First-principles data

Within DFT (r2SCAN), a Si dangling bond (backed by two O and one Si) with added SH near the interface of SiO2 on Si(001) (model 2) (0.9 Å into the a-SiO₂ from interface 1) (remark: one site in one model; its depth differs with its charge; this method missed its lab check) is found to have a relaxed S-H bond length, charge 0 of 1.349 Å, a ν̃_harm(S-H), charge state 0 of 2638 cm-1, an anharmonic S–H stretching frequency, charge state 0 of 2544 cm-1, a harmonic S–²H stretching frequency, charge state 0 of 1894 cm-1 and an anharmonic S–D stretching-mode wavenumber (q = 0) of 1845 cm-1.